First-principles data

Task: estimate the GGA-PBEsol result for Au1 Cl3 Na4 (Pm-3m, cubic).
Answer: static dielectric constant 7.5

Task: estimate the GGA-PBEsol result for cesium metaniobate (P4mm, tetragonal).
Answer: static dielectric constant 29.9

Q: What does r²SCAN give for monoclinic aluminum orthoniobate (C2/m, monoclinic)?
A: The static dielectric constant is 12.4.
In experiments on it, the static permittivity is 12 (ceramic, at microwave frequency).

Q: What does GGA-PBEsol give for MgAgCl3 (P-31m)?
A: The static dielectric constant is 6.9.

Task: estimate the r2SCAN+D3(BJ)-ATM result for Ba2 Cd1 O6 Te1 (R-3, rhombohedral) (+3.6% biaxial strain in the (0001) plane, other dimensions held).
Answer: static dielectric constant 21.7

Task: estimate the r²SCAN result for LiCaCoH6 (F-43m) (+1% biaxial strain in the (110) plane).
Answer: static dielectric constant 12.5

Q: What does r²SCAN give for C6 Hf1 Si2 Ti3 (P3m1, trigonal) (+1.5% biaxial strain in the (0001) plane) (remark: doubtful)?
A: The static dielectric constant is 21.0.

Q: What does r²SCAN give for CdY2O4 (Cmcm)?
A: The static dielectric constant is 29.1.